Simulation summary

Formula  Space group  Functional  Result
Fe2AlSi  P4/mmm  WC  density of states within about 0.2 eV of the Fermi energy 0.905 states/eV per atom; average Fermi velocity 2.729 10⁵ m/s
BaSmGe2  No. 63  r²SCAN  average volume per atom 30 Å³ per atom
RbSrCl3  No. 148  evGW0@r2SCAN  computed bandgap energy 8.3 eV
LaNi2Ga  No. 194  PBEsol+DMFT  largest paramagnetic-state d-shell local moment at long times 0.067 μ_B; largest instantaneous d-shell moment m_inst 0.996 μ_B; QP mass enhancement 1.212